Relaxed structures from a DFT study of cleavage through a sheet of Sn on Mo sites in the (100) plane of Mo (Im-3m); 2.52 Sn per nm² or 1 per 4 primitive cells of the plane, neutral cell, cut between atomic planes 1.58 Å apart

They can include metastable forms, forms that only their symmetry keeps from distorting, and reference structures, such as a clean host or a free molecule. Many lattices were held, and may come from another functional. Learned potentials proposed many of the starting structures, and made any amorphous part.

A slab (39 Mo and 1 Sn atoms), relaxed in r2SCAN with the first 8 atoms held:
40
Lattice="6.3028 0 0 0 6.3028 0 0 0 26.7" pbc="T T F"
Mo 1.576 1.576 12.553
Mo 4.727 1.576 12.553
Mo 1.576 4.727 12.553
Mo 4.727 4.727 12.553
Mo 0 0 14.128
Mo 3.151 0 14.128
Mo 0 3.151 14.128
Mo 3.151 3.151 14.128
Mo 1.402 1.402 6.359
Mo 4.904 1.745 6.361
Mo 4.556 4.556 6.365
Mo 1.745 4.904 6.361
Mo 3.16 0.008 7.795
Mo 3.14 3.14 7.792
Mo 0.009 3.16 7.795
Mo 6.293 6.293 7.795
Mo 1.574 1.574 9.406
Mo 4.729 1.578 9.407
Mo 1.578 4.729 9.407
Mo 4.725 4.725 9.408
Mo 3.149 3.149 10.953
Mo 6.302 3.15 10.957
Mo 3.15 6.302 10.957
Mo 6.299 6.299 10.958
Mo 1.581 1.581 15.728
Mo 4.723 1.578 15.728
Mo 1.579 4.723 15.728
Mo 4.725 4.725 15.727
Mo 6.302 6.302 17.226
Mo 3.152 0.002 17.251
Mo 0.002 3.152 17.251
Mo 3.152 3.152 17.318
Mo 1.554 1.553 18.905
Mo 4.752 1.553 18.904
Mo 1.553 4.752 18.904
Mo 4.751 4.751 18.905
Mo 6.302 6.302 20.235
Mo 3.151 0.003 20.27
Mo 0.003 3.151 20.27
Sn 3.153 3.153 20.779

A periodic cell of the crystal with a sheet of the guest (Mo39Sn), relaxed in r2SCAN with its height free:
{"group": "P4/mmm", "cell": {"a": 6.303, "c": 15.831}, "sites": [["Mo", "1b", 0, 0, 0.5], ["Mo", "2e", 0, 0.5, 0.5], ["Mo", "2g", 0, 0, 0.1004], ["Mo", "2g", 0, 0, 0.2985], ["Mo", "2h", 0.5, 0.5, 0.1005], ["Mo", "2h", 0.5, 0.5, 0.3007], ["Mo", "4i", 0, 0.5, 0.0995], ["Mo", "4i", 0, 0.5, 0.2983], ["Mo", "4j", 0.2499, 0.2499, 0], ["Mo", "8r", 0.2445, 0.2445, 0.397], ["Mo", "8r", 0.25, 0.25, 0.199], ["Sn", "1d", 0.5, 0.5, 0.5]]}
